DFT results

Compound; Symmetry; System; Theory; Remark; Electronic DOS in a window of about ±0.4 eV centered on the Fermi energy [states/eV per atom]
MgZr4InC2; P-6m2; neutral Mg-on-Zr antisite (site 2 of 2), 32-atom cell; PBEsol; -; 0.533
Ba2Ag4SbAs3; P-4m2, #115; -; r2SCAN; -; 0.299
CaMg14Zr; P4/mmm, #123; -; r²SCAN+SOC; -; 0.542
Sr4PtAg; P4/mmm, #123; -; HISS; -; 0.486
Mg12AuIn3; P4/mmm, #123; neutral interstitial Ar atom, 32-atom supercell; r2SCAN; -; 0.366
InAuAs2; C2/m, #12; neutral antisite In on the As sublattice, 36-atom supercell; r2SCAN; -; 0.244
Ta2Te3; -; sheet; PBEsol; doubtful; 0.383
WMoPt2; Pm, #6; Re replacing Mo (next to 2 Mo, 8 Pt and 2 W), 1 of 8 replaced; MS1; -; 0.733